Computed values

Formula	Space group	System	measured	Method	Remark	ΔE<sub>f</sub> [eV atom⁻¹]
La<sub>3</sub>IrPt	C2/m, no. 12	-	-	optB88-vdW	doubtful: it includes the strain energy of another functional's geometry	-0.81
Cd<sub>2</sub>Zn<sub>4</sub>S<sub>5</sub>Te	P3, no. 143	-	-	r2SCAN	-	-0.84
SrNi<sub>2</sub>Ga<sub>2</sub>	I4/mmm, no. 139	-	-	r2SCAN+rVV10	-	-0.39
SrCa3Se4	Imma	-	-	PBEsol+D3(BJ)	doubtful: it includes the strain energy of another functional's geometry	-2.07
Ag<sub>2</sub>Cu<sub>4</sub>Al	R3m, no. 160	-	-	PET-OMat-S (machine-learned potential)	-	0.06
Ti13Ni2	P-1	-	-	LDA	doubtful: it includes the strain energy of another functional's geometry	-0.08
ZrSnS<sub>4</sub>	P2<sub>1</sub>/m, no. 11	sheet, layer number N = 1	-	r2SCAN+rVV10	doubtful: it includes the strain energy of another functional's geometry	-1.13
Y<sub>3</sub>Au<sub>3</sub>Ag<sub>3</sub>InGa<sub>2</sub>	Imm2, no. 44	-	-	SevenNet-l3i5 (machine-learned potential)	-	-0.53
V2PdAu5	I4/mmm	-	-	r2SCAN	-	-0.05
MgTiO<sub>3</sub> perovskite	Pnma, no. 62	-	MgTiO3 (geikielite, R-3): formation enthalpy -1572.6 kJ/mol (298.15 K)	LDA	doubtful: it includes the strain energy of another functional's geometry	-3.31
IrCo	I4<sub>1</sub>/amd, no. 141	-	-	PET-OMat-S (machine-learned potential)	-	0.00
Au<sub>7</sub>Cu<sub>2</sub>	P-62m, no. 189	-	-	vdW-DF-cx	doubtful: it includes the strain energy of another functional's geometry	0.03
Sn<sub>5</sub>SSe<sub>4</sub>	I4/mmm, no. 139	-	-	r2SCAN	-	-0.41
Sc<sub>4</sub>PAsBi<sub>2</sub>	Imma, no. 74	-	-	PET-OMat-S (machine-learned potential)	-	-0.97
Au2AgIn2	Pmmn	-	-	PBEsol	-	-0.15
ScZrZn<sub>2</sub>	Fm-3m, no. 225	-	-	PET-MAD-S 1.6 (machine-learned potential)	-	-0.34